Computed values

With r2SCAN, we obtain for Al_Ga with added F near the a-HfO$_2$/a-InGaZnO$_4$ interface (6.4 Å into the amorphous InGaZnO4 from interface 1) (remark: one site in one model; not checked against measurements) a passivation reaction energy (negative if exothermic) exchanging atoms with F2 molecules (Fermi level at mid-gap of amorphous InGaZnO4) of -2.07 eV and a passivation reaction energy (negative if exothermic) from HF, releasing 1/2 H2 (Fermi level at mid-gap of amorphous InGaZnO4) of 0.75 eV.
With r2SCAN, we obtain for an O vacancy with added F near the interface of Al2O3 on In-terminated InAs(001) (0.4 Å into the amorphous Al2O3 from interface 1, the upper cation-terminated (001) face of InAs against Al2O3) (remark: one site in one model; includes a wider rearrangement of the stack; a lower structure may be missing; not checked against measurements) a passivation reaction energy (negative if exothermic) exchanging atoms with F2 molecules (Fermi level at mid-gap of InAs) of -4.98 eV and a passivation reaction energy (negative if exothermic) from HF, releasing 1/2 H2 (Fermi level at mid-gap of InAs) of -2.16 eV.
With HISS, we obtain for an O vacancy with added 2 F near the interface of SiO2 on the polar faces of 4H-SiC (5.0 Å into the amorphous SiO2 from interface 1, the Si face, (0001), of 4H-SiC against SiO2) (remark: one site in one model; not checked against measurements) a passivation reaction energy (negative if exothermic) exchanging atoms with F2 molecules (Fermi level at mid-gap of 4H-SiC) of -10.50 eV and a passivation reaction energy (negative if exothermic) from 2 HF, releasing H2 (Fermi level at mid-gap of 4H-SiC) of -4.42 eV.
Calculations on a Si dangling bond (backed by three Si, a centre of the Pb family) with added F near the interface of interface between Si$_2$N$_2$O and Si(001) (0.9 Å into the Si from interface 1) with HSE06 (remark: one site in one model; the site was built around H, so may be tight; a lower structure may be missing; not checked against measurements) yield a passivation reaction energy (negative if exothermic) exchanging atoms with F2 molecules (Fermi level at mid-gap of Si) of -4.56 eV and a passivation reaction energy (negative if exothermic) from HF, releasing 1/2 H2 (Fermi level at mid-gap of Si) of -1.66 eV.
With r2SCAN, we obtain for the oxygen vacancy complexed with fluorine in the vicinity of the interface of amorphous Al$_2$O$_3$ with bixbyite-type In$_2$O$_3$(001) (0.0 Å into the amorphous Al2O3 from interface 2) (remark: one site in one model; includes a wider rearrangement of the stack; a lower structure may be missing; not checked against measurements) a passivation reaction energy (negative if exothermic) exchanging atoms with F2 molecules (Fermi level at mid-gap of bixbyite In2O3) of -4.46 eV and a passivation reaction energy (negative if exothermic) from HF, releasing 1/2 H2 (Fermi level at mid-gap of bixbyite In2O3) of -1.64 eV.
Calculations on C_O with added F near the a-HfO$_2$/a-In$_2$O$_3$ interface (6.4 Å into the amorphous In2O3 from interface 1) with HSE06 (remark: one site in one model; includes a wider rearrangement of the stack; a lower state of another sort isn't counted; an unsure charge correction; its depth differs with its charge; not checked against measurements) yield a passivation reaction energy (negative if exothermic) exchanging atoms with F2 molecules (Fermi level at mid-gap of amorphous In2O3) of -2.28 eV and a passivation reaction energy (negative if exothermic) from HF, releasing 1/2 H2 (Fermi level at mid-gap of amorphous In2O3) of 0.62 eV.
Calculations on a regular Ge-Ge bond near the interface of GeO$_2$ on Ge(001) after nitridation of the GeO$_2$, with 2 F atoms added (1.1 Å into the Ge from interface 2) with HSE06 (remark: one site in one model; not checked against measurements) yield a passivation reaction energy (negative if exothermic) exchanging atoms with F2 molecules (Fermi level at mid-gap of Ge) of -5.29 eV and a passivation reaction energy (negative if exothermic) from 2 HF, releasing H2 (Fermi level at mid-gap of Ge) of 0.52 eV.